Simulation summary

PBEsol gives a neutral O interstitial in W2CrTeO12 (P1) (32-atom cell) (remark: doubtful: the cell isn't fully relaxed) a total spin magnetic moment of the cell of 2 Bohr magnetons and a maximum local spin moment of 0.697 Bohr magnetons.
HSE06 gives Fe2IrRh6(001) (C2/m, monoclinic) (12.9 Å film) a total magnetic moment per atom of 1.1 μB/atom.
PET-MAD-S 1.6 (machine-learned potential) gives CaIrIn2 (Cmcm, orthorhombic) a V/N of 22 Å³ per atom.
r2SCAN gives a gold dopant on a silicon site (site 2 of 2) in α-Si3N4 (1 in 12) a total spin magnetic moment of the cell of 1 Bohr magnetons and a maximum local spin moment of 0.378 Bohr magnetons.
PBEsol predicts that double perovskite Ca2AlTaO6 has an E_f of -3.2 eV atom⁻¹.
r2SCAN predicts that Cd substituting for Hf (4-fold site) in Hf3Ge2 (P4/mbm) (1 in 18) has a unit-cell parameter a of 7.106 Å, a lattice parameter c of 3.711 Å, an average nearest-neighbor distance at the 4-coordinate dopant site of 2.840 Å and a relative change in volume per atom of -0.066 %.
HSE06 predicts that Sr2RuCuO6(100) (I4/m, tetragonal) (5.2 Å film) has a total magnetic moment per atom of 0.1 μB/atom.
HSE06 gives YPt2GaGe(100) (P4/nmm, tetragonal) (6.2 Å film) (remark: doubtful: it includes the strain energy of another functional's geometry) a surface energy σ of 1.3 J/m2.
PBEsol+D3(BJ) gives the (110) surface of BSi2As (I-42d) (3.6 Å film) (remark: doubtful: it includes the strain energy of another functional's geometry) a surface energy σ of 1.7 J/m2.
rVV10 predicts that Ga8Te3Se5 (Cm, monoclinic) has a theoretical electronic band gap of 0.2 eV.
PBEsol+D3 predicts that Hg2ZnSeTe2(010) (Cm, monoclinic) (6.6 Å film) has a theoretical electronic band gap of 1.4 eV.
r2SCAN gives a (11-20)-oriented film of Sc4Pt2CuZn (about 9 Å thick ({110} on the underlying cubic axes), with Fe for the outermost Cu) a DOS near E_F (about ±0.2 eV) of 0.801 states/eV per atom.